Simulation summary

LDA gives Mg3Sn3S4Se2 [P2/m] (1 + 1 superlattice) a density of states within about 0.4 eV of the Fermi energy of 0.079 states/eV per atom.